First-principles data

Q: What does rev-vdW-DF2 give for the band of the O-H stretch of OH bonded to Ga (one mode per cell) at the reacting site after the step H2O(g) → OH* + H* (at two bonded surface atoms (bare Ga and bare N)) on clean GaN(10-10) (1.3 nm² cell) (remark: the product may have lower forms)?
A: The mean bond length ⟨r⟩ of the stretching bonds is 0.977 Å.